Calculated properties

## Th2Fe2Si2C (C2/m)
r2SCAN results
formation enthalpy: -0.5 eV per atom

## WMoNiP3 (C2/m)
r2SCAN results
formation enthalpy: -0.5 eV per atom

## Rb2ZrTe3O12 (R-3m)
r2SCAN results
formation enthalpy: -1.8 eV per atom

## YbPdSn (P-62m)
r2SCAN results
formation enthalpy: -0.9 eV per atom

## Au5Ge2Sb2 (C2/m)
r2SCAN results
formation enthalpy: 0.1 eV per atom

## Sc5CS4 (I4/mmm)
r2SCAN results
formation enthalpy: -1.8 eV per atom

## CoRuSe2 (P-4m2)
r²SCAN+rVV10 results
formation enthalpy: -0.2 eV per atom

## CoNi5Cu2 (I4/mmm)
r2SCAN results
formation enthalpy: 0.0 eV per atom

## CoNiCu (P3m1)
r2SCAN results
formation enthalpy: 0.1 eV per atom

## Mg2AgIn (P4/mmm)
r2SCAN results
formation enthalpy: -0.1 eV per atom

## LaPtAlGe2 (I4mm)
r2SCAN results
formation enthalpy: -0.9 eV per atom

## La2Ir3Sn5 (Cmc21)
r2SCAN results
formation enthalpy: -0.7 eV per atom

## NbV2Ru3 (Pmma)
r2SCAN results
formation enthalpy: -0.3 eV per atom

## U3Pt3Sb4 (I-43d)
r2SCAN results
formation enthalpy: -0.9 eV per atom

## K2NdErTe4 (P2/m)
r²SCAN+rVV10 results
formation enthalpy: -1.7 eV per atom

## Sc3Ru2Rh (P4/mmm)
r2SCAN results
formation enthalpy: -0.8 eV per atom

## MnCoSi2 (P21)
r2SCAN results
formation enthalpy: -0.4 eV per atom

## RbRhNpSe3 (P21/m)
r²SCAN+rVV10 results
formation enthalpy: -1.2 eV per atom

## La6C2O3N (C2/m)
r2SCAN results
formation enthalpy: -1.9 eV per atom

## C13H18N2O2S (P-1)
r²SCAN+rVV10 results
formation enthalpy: -0.2 eV per atom

## Cs3Na2ZnF9 (P-3m1)
r2SCAN results
formation enthalpy: -2.5 eV per atom

## Sr3ZrV2O9 (C2)
r²SCAN+U results
formation enthalpy: -3.2 eV per atom

## Ti2Rh3 (I4/mmm)
r2SCAN results
formation enthalpy: -0.8 eV per atom

## Mg8Ir2Ag (C2/m)
r2SCAN results
formation enthalpy: -0.3 eV per atom